Calculated properties

Formula; Symmetry; System; Functional; Result
MoSSe; -; nanosheet, 2L, parallel, top-layer Se over bottom-layer S; PBE+D3(BJ); "unit-cell edge length a 3.214 Å; average nearest-neighbor distance 2.446 Å; thickness t measured between outermost atomic centres 10.07 Å; distance between the centres of the two layers 6.824 Å"
Ge₃Ni₂Pd₂Si; Pm; superlattice, 1/1 stacking; DFT (r2SCAN); V/N 14.4 Å^3/atom